Calculated properties

Formula, Symmetry, Case, Theory, Remark, Result, experiment
YHg, Pm-3m, "(110) surface, 10.4 Å film", DFT-PBEsol, -, electron work function 3.6 eV, -
Ag3O4, "P21/c, No. 14", "gold on the silver site (Au_Ag) (site 2 of 2), 16.7% Au", DFT-PBEsol, -, unit cell dimension a 3.696 Å; unit-cell edge length c 5.660 Å, -
GeSb2S2Te2, "R3m, No. 160", "two-dimensional (2D) nanosheet, 1 layer", DFT-HSE06, doubtful, ionisation energy 5.9 eV, -
InGaAlSb3, "Imm2, No. 44", "(100) surface, 6.6 Å film", PET-OMAD-S (machine-learned potential), -, E_surf 0.5 J/m², -
Cs2GeF6, "Fm-3m, No. 225", "(110) surface, 9.7 Å film", MS2, -, calculated lowest direct band-gap energy E_dir 6.355 eV, -
Ge5STe4, Cm, -, DFT (LDA), -, volume per atom 24 Å^3/atom, -
Si, -, -, DFT-PBE, -, unit cell dimension a 5.476 Å; ρ_calc 2.272 g/cc; mean NN distance 2.371 Å; mean Si–neighbor distance (4 nearest neighbors) 2.371 Å, "a = 5.43 Å (face-centred cubic), density = 2.33 g/cm³ (cubic, 298 K)"
FePd, "R-3m, No. 166", -, DFT-PBE, -, average DOS within approximately ±0.4 eV of the Fermi level 0.974 states/eV per atom; spin polarisation near the Fermi level -65.07 %; maximum spin magnetic moment on a single atom 2.911 μB, "FePd (P4/mmm): ordered moment = 2.9 μB (for Fe, neutron diffraction)"
Ga2SbP, "P-4m2, No. 115", -, PET-OMat-S (machine-learned potential), -, θD from elastic constants 309.3 K, -
CaCl2, "Fm-3m, No. 225", "(111) surface, 3.8 Å film", DFT-PBEsol, -, ionisation energy 7.3 eV, -
AlIn5Ga2Te3Se5, "Pm, No. 6", -, PBE0@PBE, -, calculated band-gap energy 1.7 eV, -
Bi2Sb2Se3Te3, -, sheet, DFT-r2SCAN, doubtful, conduction band minimum below the vacuum level 4.8 eV, -
AgNiSn2, "P-3m1, No. 164", "(10-10) surface, 10.8 Å film", PET-OMAD-S (machine-learned potential), -, E_surf 0.9 J/m², -
sinoite (Si2N2O), -, "(110) surface, 9.4 Å film", PBE0@PBE, -, calculated band-gap energy 5.9 eV, -
Sr2TiNbO6, "P4/mmm, No. 123", -, SevenNet-0 (machine-learned potential), -, formation enthalpy -3.0 eV atom⁻¹, -
Be2B, -, "slab cut parallel to the (111) plane, about 11 Å thick", RPBE, -, calculated band-gap energy 0.0 eV, -